{"compound": "beta-nickel monoaluminide", "system": "Sc_Ni", "method": "DFT (r2SCAN)", "remark": "not checked against measurements", "triply degenerate eigenvalue of the elastic dipole tensor (> 0 for dilatation of the crystal) [eV]": 15.7}